{"compound": "rhombohedral B6TeO12", "space_group": "R-3", "system": "temperature: 300", "method": "Boltzmann equation in r²SCAN", "mean lattice thermal conductivity at 300 K by the Boltzmann equation in r2SCAN [W/(m K)]": 4.79, "lattice thermal conductivity in r2SCAN at 300 K in the worst direction [W/(m K)]": 4.73, "ratio of the lattice thermal conductivity in r2SCAN at 300 K in the best direction to that in the worst": 1, "mean width of the phonons, as a share of their frequency, in r2SCAN at 300 K [%]": 1.7, "share of the lattice thermal conductivity that is tunnelling between modes at 300 K by the Boltzmann equation in r2SCAN [%]": 7.61}
{"compound": "rhombohedral SbPo2Te2", "space_group": "R-3m", "method": "rev-vdW-DF2", "energy above competing phases [meV/atom]": 40}
{"compound": "Ni2Al2GeSi", "space_group": "Pnma", "method": "r²SCAN", "volume [Å³/atom]": 14.1}
{"compound": "hexagonal AlTi4Si2N8", "space_group": "P63mc", "method": "r²SCAN", "share of sunlight that a flat surface absorbs [%]": 48, "transmittance of daylight through a film 200 nm thick [%]": 12, "reflectance at 555 nm [%]": 7}
{"compound": "monoclinic AlTi(BO3)2", "space_group": "P2/c", "method": "r²SCAN+U", "remark": "the magnetic order is undecided", "net moment [μB/atom]": 0.10}
{"compound": "cubic Co4Si7P", "space_group": "P-43m", "method": "PBEsol", "phonon-limited resistivity at 300 K [μΩ cm]": 10.7}
{"compound": "orthorhombic K2HoF5", "space_group": "Pnma", "method": "r²SCAN0, of the electrons alone, at long wavelengths", "birefringence": 0.011, "refractive index": 1.421}
{"compound": "monoclinic NiAu2GeO4", "space_group": "P2/m", "method": "Boltzmann equation in r²SCAN+U", "remark": "without scattering by spins", "ratio of the best direction's lattice thermal conductivity to the worst's at 300 K by the Boltzmann equation in r2SCAN+U": 1.62, "lattice thermal conductivity in its worst direction at 300 K by the Boltzmann equation in r2SCAN+U [W/(m K)]": 14.72, "mean lattice thermal conductivity in r2SCAN+U at 300 K [W/(m K)]": 19.16}